Simulation summary

Ti3Sn (space group I4/mmm) by DFT-PBEsol → basal-plane ρe-ph at 300 K 51.31 micro-ohm cm, e-ph resistivity at 300 K (I ∥ c) 66.71 micro-ohm cm, e-ph coupling constant 0.529, mean free path of electrons at 300 K 2.563 nm
intermetallic Zr2VZn (space group #123), on the lattice of Ti2VZn by DFT-PBEsol → basal-plane ρe-ph at 300 K 35.76 micro-ohm cm, e-ph resistivity at 300 K (I ∥ c) 57.60 micro-ohm cm, e-ph coupling constant 1.054, mean free path of electrons at 300 K 2.002 nm
strontium palladium silicide (SrPd2Si2) (space group #139) by DFT-r2SCAN → basal-plane ρe-ph at 300 K 26.24 micro-ohm cm, e-ph resistivity at 300 K (I ∥ c) 19.05 micro-ohm cm, e-ph coupling constant 0.578, mean free path of electrons at 300 K 5.345 nm
intermetallic WNbCu3Al3 (space group #99) by DFT-r2SCAN → basal-plane ρe-ph at 300 K 50.70 micro-ohm cm, e-ph resistivity at 300 K (I ∥ c) 83.32 micro-ohm cm, e-ph coupling constant 0.649, mean free path of electrons at 300 K 2.438 nm
Sc4SnN2Se (space group P-6m2), on the lattice of Sc4SnC2Se by DFT-r2SCAN → basal-plane ρe-ph at 300 K 28.23 micro-ohm cm, e-ph coupling constant 0.377, mean free path of electrons at 300 K 4.939 nm
tungsten niobium carbide (WNbC2) (space group #157) by DFT-r2SCAN → basal-plane ρe-ph at 300 K 43.73 micro-ohm cm, e-ph resistivity at 300 K (I ∥ c) 87.70 micro-ohm cm, e-ph coupling constant 0.648, mean free path of electrons at 300 K 3.823 nm
niobium boride (Nb3B2) (space group #127) by DFT-PBEsol → basal-plane ρe-ph at 300 K 10.46 micro-ohm cm, e-ph resistivity at 300 K (I ∥ c) 6.296 micro-ohm cm, e-ph coupling constant 0.204, mean free path of electrons at 300 K 17.56 nm; vs lab value: resistivity = 45 μΩ cm (300 K)
Zn3Ag (space group P-6m2) by DFT-PBEsol → basal-plane ρe-ph at 300 K 6.369 micro-ohm cm, e-ph resistivity at 300 K (I ∥ c) 5.338 micro-ohm cm, e-ph coupling constant 0.354, mean free path of electrons at 300 K 17.31 nm; vs lab value: Ag0.25Zn0.75 (alloy, P63/mmc): electron–phonon coupling constant = 0.312
intermetallic GaRh3 (space group #139) by DFT-r2SCAN → basal-plane ρe-ph at 300 K 25.79 micro-ohm cm, e-ph resistivity at 300 K (I ∥ c) 37.83 micro-ohm cm, e-ph coupling constant 0.219, mean free path of electrons at 300 K 8.377 nm
hafnium telluride (Hf2Te) (space group #139) by DFT-r2SCAN → basal-plane ρe-ph at 300 K 31.98 micro-ohm cm, e-ph resistivity at 300 K (I ∥ c) 25.89 micro-ohm cm, e-ph coupling constant 0.581, mean free path of electrons at 300 K 4.387 nm
Zr3HfZn4 (space group P4/mmm) by DFT-r2SCAN (remark: doubtful) → basal-plane ρe-ph at 300 K 28.43 micro-ohm cm, e-ph resistivity at 300 K (I ∥ c) 37.94 micro-ohm cm, e-ph coupling constant 0.095, mean free path of electrons at 300 K 18.69 nm
TiGaAl2 (space group I4/mmm), on the lattice of ZrGaAl2 by DFT-PBEsol → basal-plane ρe-ph at 300 K 12.95 micro-ohm cm, e-ph resistivity at 300 K (I ∥ c) 15.91 micro-ohm cm, e-ph coupling constant 0.214, mean free path of electrons at 300 K 11.48 nm
intermetallic Mo2CuAl5 (space group #123) by DFT-PBEsol (remark: doubtful) → basal-plane ρe-ph at 300 K 39.69 micro-ohm cm, e-ph resistivity at 300 K (I ∥ c) 20.09 micro-ohm cm, e-ph coupling constant 0.139, mean free path of electrons at 300 K 23.41 nm
Ta2Pd (space group I4/mcm) by DFT-r2SCAN → basal-plane ρe-ph at 300 K 94.90 micro-ohm cm, e-ph resistivity at 300 K (I ∥ c) 44.12 micro-ohm cm, e-ph coupling constant 0.789, mean free path of electrons at 300 K 2.131 nm
intermetallic IrCuMg4 (space group #123), on the lattice of IrCuIn4 by DFT-r2SCAN → basal-plane ρe-ph at 300 K 7.312 micro-ohm cm, e-ph resistivity at 300 K (I ∥ c) 7.659 micro-ohm cm, e-ph coupling constant 0.216, mean free path of electrons at 300 K 21.09 nm
intermetallic RhCu (space group #141) by DFT-r2SCAN → basal-plane ρe-ph at 300 K 20.36 micro-ohm cm, e-ph resistivity at 300 K (I ∥ c) 34.19 micro-ohm cm, e-ph coupling constant 0.299, mean free path of electrons at 300 K 5.262 nm
intermetallic Au2PdIn (space group #119) by DFT-r2SCAN → basal-plane ρe-ph at 300 K 11.42 micro-ohm cm, e-ph resistivity at 300 K (I ∥ c) 8.032 micro-ohm cm, e-ph coupling constant 0.439, mean free path of electrons at 300 K 10.12 nm
intermetallic Nb2PtAl3 (space group #194), on the lattice of Nb2NiAl3 by DFT-r2SCAN → basal-plane ρe-ph at 300 K 25.71 micro-ohm cm, e-ph resistivity at 300 K (I ∥ c) 6.577 micro-ohm cm, e-ph coupling constant 0.122, mean free path of electrons at 300 K 21.15 nm
Ru3Al5 (space group P4mm) by DFT-r2SCAN → basal-plane ρe-ph at 300 K 30.29 micro-ohm cm, e-ph resistivity at 300 K (I ∥ c) 94.74 micro-ohm cm, e-ph coupling constant 0.893, mean free path of electrons at 300 K 5.536 nm
intermetallic CaSc3 (space group #187) by DFT-PBEsol (remark: doubtful) → basal-plane ρe-ph at 300 K 120.6 micro-ohm cm, e-ph resistivity at 300 K (I ∥ c) 175.4 micro-ohm cm, e-ph coupling constant 0.439, mean free path of electrons at 300 K 1.800 nm
titanium carbide (Ti3C2) (space group #166) by DFT-PBEsol → basal-plane ρe-ph at 300 K 14.46 micro-ohm cm, e-ph resistivity at 300 K (I ∥ c) 27.59 micro-ohm cm, e-ph coupling constant 0.178, mean free path of electrons at 300 K 10.35 nm
Ca2Pd3Cu (space group R-3m), on the lattice of Ca2Pd3Ag by DFT-r2SCAN → basal-plane ρe-ph at 300 K 13.42 micro-ohm cm, e-ph resistivity at 300 K (I ∥ c) 9.493 micro-ohm cm, e-ph coupling constant 0.172, mean free path of electrons at 300 K 15.04 nm
intermetallic Pt3Ag (space group #139) by DFT-PBEsol → basal-plane ρe-ph at 300 K 15.62 micro-ohm cm, e-ph resistivity at 300 K (I ∥ c) 23.36 micro-ohm cm, e-ph coupling constant 0.439, mean free path of electrons at 300 K 6.430 nm
intermetallic Ir2Au (space group #139), on the lattice of Ir2Pt by DFT-PBEsol → basal-plane ρe-ph at 300 K 11.07 micro-ohm cm, e-ph resistivity at 300 K (I ∥ c) 10.17 micro-ohm cm, e-ph coupling constant 0.410, mean free path of electrons at 300 K 6.946 nm